Simulation summary

| compound | space group | case | functional | remark | formation energy [eV] |
|---|---|---|---|---|---|
| NaLiBa6N2 | P-6m2 | neutral N vacancy, 30-atom cell, from the pure elements | WC | doubtful: it includes the strain energy of another functional's geometry | 2.95 |
| ZrOSe | P4/nmm | neutral Se vacancy, 24-atom cell, from the pure elements | r2SCAN | - | 2.89 |
| HfSSe | - | neutral Se vacancy in a sheet, 36-atom cell, from the pure elements | r2SCAN | - | 3.64 |
| Sn2GeSe6 | C2/m | neutral Ge-on-Se antisite (next to 1 Ge and 2 Sn), 27-atom cell, from the pure elements | r2SCAN | doubtful: it includes the strain energy of another functional's geometry | 1.02 |
| In2GaS4 | P3m1 | neutral S vacancy (next to 3 In), 28-atom cell, from the pure elements | SevenNet-0 (machine-learned potential) | doubtful: it includes the strain energy of another functional's geometry | 0.13 |
| GeSi5N8 | Pm | neutral N vacancy (site 5 of 8), 28-atom cell, from the pure elements | PET-OMat-S (machine-learned potential) | - | 4.95 |
| Janus PtSSe | P3m1 | neutral S vacancy, 27-atom cell, from the pure elements | r2SCAN | doubtful: it includes the strain energy of another functional's geometry | 1.81 |
| Al3GaN4 | Pm-3m | neutral N vacancy (next to 6 Al), 32-atom cell, from the pure elements | LDA | doubtful: it includes the strain energy of another functional's geometry | 6.17 |